Calculated properties

compound, space group, case, theory, remark, result
zinc-blende GaAs, -, "carbon substituting for arsenic complexed with an arsenic monovacancy (CAs–VAs), net spin 1 μB at charge -1 and 0 μB at charge -2", HISS, one charge is never the lowest (negative U); the pair isn't bound at some charges; one vibration describes it poorly; such values missed their lab check, "Huang–Rhys factor on the q = -1 potential energy surface, starting from the q = -2 structure 76; effective mode energy in charge state -1, one-dimensional -1/-2 configuration coordinate 12 meV; Huang–Rhys factor on the q = -2 potential energy surface, starting from the q = -1 structure 35; effective mode energy in charge state -2, one-dimensional -1/-2 configuration coordinate 13 meV; photoluminescence linewidth at 0 K for recombination of a valence-band hole with the defect in charge state -2 0.13 eV"
4H-SiC, -, "silicon antisite on the carbon site complexed with interstitial fluorine (Si_C–Fᵢ), on the hexagonal site of C, net spin 0 μB at charge +1 and 1 μB at charge 0, in a metastable form at charge +1", HISS, one charge is never the lowest (negative U); one vibration describes it poorly; such values missed their lab check, "Huang–Rhys factor on the q = +1 potential energy surface, starting from the q = 0 structure 60; effective mode energy in charge state +1, one-dimensional +1/0 configuration coordinate 30 meV; effective mode energy in charge state 0, one-dimensional +1/0 configuration coordinate 42 meV; photoluminescence linewidth at 0 K for recombination of a valence-band hole with the defect in charge state 0 0.31 eV"
hexagonal La₂O₃, "P3̄m1, #164", "iron substituting for lanthanum (FeLa), net spin 4 μB at charge -1 and 3 μB at charge -2", r2SCAN meta-GGA, it has rearranged away from the named sites; one vibration describes it poorly; from an extrapolated curve; such values missed their lab check, "Huang–Rhys factor on the q = -2 potential energy surface, starting from the q = -1 structure 54"
zinc-blende CdTe, -, "antimony substituting for cadmium (SbCd), net spin 0 μB at charge +1 and 1 μB at charge 0", DD-r²SCAN, one vibration describes it poorly; from an extrapolated curve; such values missed their lab check, "Huang–Rhys factor on the q = 0 potential energy surface, starting from the q = +1 structure 120"
wurtzite GaN, P63mc, "F on N's site next to S on N's site, net spin 0 μB at charge +3 and 1 μB at charge +2, in a metastable form at charge +3", HISS, one charge is never the lowest (negative U); the pair isn't bound at some charges; one vibration describes it poorly; such values missed their lab check, "Huang–Rhys factor on the q = +3 potential energy surface, starting from the q = +2 structure 54; effective mode energy in charge state +3, one-dimensional +3/+2 configuration coordinate 28 meV; effective mode energy in charge state +2, one-dimensional +3/+2 configuration coordinate 31 meV; photoluminescence linewidth at 0 K for recombination of a valence-band hole with the defect in charge state +2 0.50 eV"
monoclinic ZrO2, P21/c, "interstitial N, net spin 0 μB at charge +1 and 1 μB at charge 0, in a metastable form at charge +1", r2SCAN meta-GGA, a lower electronic state was found; one charge is never the lowest (negative U); one vibration describes it poorly; such values missed their lab check, "Huang–Rhys factor on the q = +1 potential energy surface, starting from the q = 0 structure 35; effective mode energy in charge state +1, one-dimensional +1/0 configuration coordinate 43 meV; effective mode energy in charge state 0, one-dimensional +1/0 configuration coordinate 34 meV"
tetragonal TiSrO₃, "I4/mcm, #140", "titanium monovacancy (VTi), net spin 0 μB at charge -2 and 1 μB at charge -3, in a metastable form at charge -2", DD-r²SCAN, one charge is never the lowest (negative U); one vibration describes it poorly; depends on the cell's size; may include a distortion of the host itself; from an extrapolated curve; such values missed their lab check, "Huang–Rhys factor on the q = -2 potential energy surface, starting from the q = -3 structure 62; Huang–Rhys factor on the q = -3 potential energy surface, starting from the q = -2 structure 150"
Cu2O, Pn-3m, "interstitial H, net spin 0 μB at charge +1 and 1 μB at charge 0, in a metastable form at charge 0", HISS, one vibration describes it poorly; from an extrapolated curve; such values missed their lab check, "Huang–Rhys factor on the q = 0 potential energy surface, starting from the q = +1 structure 70"
α-quartz SiO2, P3221, "C on O's site next to interstitial K, net spin 1 μB at charge +2 and 2 μB at charge +1, in a metastable form at charge +1", HISS, it has rearranged away from the named sites; a lower electronic state was found; one vibration describes it poorly; such values missed their lab check, "Huang–Rhys factor on the q = +2 potential energy surface, starting from the q = +1 structure 47; effective mode energy in charge state +2, one-dimensional +2/+1 configuration coordinate 48 meV; Huang–Rhys factor on the q = +1 potential energy surface, starting from the q = +2 structure 240; effective mode energy in charge state +1, one-dimensional +2/+1 configuration coordinate 20 meV"
anatase (TiO₂), -, "titanium monovacancy (VTi), net spin 2 μB at charge 0 and 1 μB at charge -1, in a metastable form at charge 0", r2SCAN meta-GGA, one charge is never the lowest (negative U); one vibration describes it poorly; from an extrapolated curve; such values missed their lab check, "Huang–Rhys factor on the q = 0 potential energy surface, starting from the q = -1 structure 43"
diamond-cubic Ge, "Fd3̄m, #227", "arsenic at a substitutional site complexed with carbon at a substitutional site (AsGe–CGe), net spin 0 μB at charge +1 and 1 μB at charge 0", HISS, a lower electronic state was found; the pair isn't bound at some charges; one vibration describes it poorly; from an extrapolated curve; such values missed their lab check, "Huang–Rhys factor on the q = 0 potential energy surface, starting from the q = +1 structure 43"
theta-Al₂O₃, -, "nitrogen substituting for oxygen (NO), on the O site with 3 Al neighbours at a mean 1.83 Å, net spin 0 μB at charge +3 and 1 μB at charge +2", r2SCAN meta-GGA, it has rearranged away from the named sites; the same atoms are lower as another defect; one vibration describes it poorly; one charge would lose its carrier to a band; from an extrapolated curve; such values missed their lab check, "Huang–Rhys factor on the q = +3 potential energy surface, starting from the q = +2 structure 22"
InGaZnO4, P2/m, "Sn on Ga's site next to interstitial F, with its cations ordered, net spin 1 μB at charge +1 and 0 μB at charge 0", HSE06 hybrid DFT, one vibration describes it poorly; from an extrapolated curve; such values missed their lab check, "Huang–Rhys factor on the q = +1 potential energy surface, starting from the q = 0 structure 57"
hexagonal GeO₂, -, "germanium monovacancy (VGe), net spin 1 μB at charge -1 and 0 μB at charge -2, in a metastable form at charge -1", HISS, one charge is never the lowest (negative U); one vibration describes it poorly; such values missed their lab check, "Huang–Rhys factor on the q = -1 potential energy surface, starting from the q = -2 structure 98; effective mode energy in charge state -1, one-dimensional -1/-2 configuration coordinate 22 meV; Huang–Rhys factor on the q = -2 potential energy surface, starting from the q = -1 structure 35; effective mode energy in charge state -2, one-dimensional -1/-2 configuration coordinate 49 meV; spectral width of the emission at T = 0 K (e⁻ capture, initial q = -1) 0.42 eV"